First-principles data

When the reaction GeH4(g) + H* → GeH3* + H2(g) (exchange with a surface group; the molecule's Ge atom gives one of its own H atoms to the leaving group, and takes the surface's) at a surface Si atom that is rebonded to a step on Si(001)-(2×1)-H surface with SB steps (rebonded) (A = 4.73 nm² per surface cell) is calculated with r²SCAN+rVV10, the length of the newly formed Ge-Si bond in the product is 2.37 angstrom and the length of the newly formed Ge-H bond in the product is 1.53 angstrom.